DFT results

formula & space group & system & theory & remark & highest phonon wavenumber at q = 0 (without LO–TO splitting) [cm^-1] \\
\hline
TiHfSb & I4mm, No. 107 & - & PBEsol & without LO-TO splitting & 211 \\
MgSc3Ir2 & P4/mmm & - & PBEsol & without LO-TO splitting & 320 \\
Ag$_{2}$PbBr$_{4}$ & C2/m, No. 12 & +1.5% biaxial strain in the (010) plane & GFN1-xTB (tight binding) & doubtful: it relaxed to a cell whose proportions differ from the given one's by over 8%; without LO-TO splitting & 176 \\
Ti$_{2}$Bi & I4/mmm, No. 139 & +3% biaxial strain in the (100) plane & r²SCAN & without LO-TO splitting & 276 \\
CaLiLuIn & F-43m, No. 216 & - & HSE12s+SOC & without LO-TO splitting & 267 \\
Mg3Pt2Cu & P4/mmm & - & PBEsol & without LO-TO splitting & 318 \\
CsRb$_{2}$AgF$_{4}$ & Imm2, No. 44 & - & PBEsol & without LO-TO splitting & 318 \\
FrBa$_{2}$F$_{5}$ & I4/mmm, No. 139 & - & PBEsol & without LO-TO splitting & 328 \\
InAl$_{3}$As$_{2}$Sb$_{2}$ & R3m, No. 160 & - & LDA & without LO-TO splitting & 368 \\
B20 PtAl & - & +2.25% shear strain between [110] and [001] & HSE06 & without LO-TO splitting & 352 \\
Ba$_{2}$Rh$_{2}$Si$_{3}$Ge$_{3}$ & C2, No. 5 & -1.5% uniaxial strain along [001] & r²SCAN & without LO-TO splitting & 337 \\
TiIr$_{2}$ & Cmmm, No. 65 & - & HSE06 & without LO-TO splitting & 322 \\